DFT results

At the RPBE-D3//r2SCAN+rVV10 level, NH₃ adsorbed on α-cristobalite SiO₂(101) with 4.9 Si-CH₃ per nm² (undissociated, 0.61 molecules/nm²) (remark: not checked against measurements) shows an energy of adsorption, negative when adsorption is favorable of -0.27 eV.